Simulation summary

Crystal	Symmetry	Method	Result
ordered Ga0.8In0.2N	R-3m	PBEsol	wavenumber of the lowest-lying optical phonon at the Brillouin zone centre (negative if imaginary) 86.19 cm-1
BaZnOS	Cmcm	r2SCAN	wavenumber of the lowest-lying optical phonon at the Brillouin zone centre (negative if imaginary) 69.37 cm-1; direction-averaged optical dielectric constant 4.753; directionally averaged long-wavelength refractive index 2.180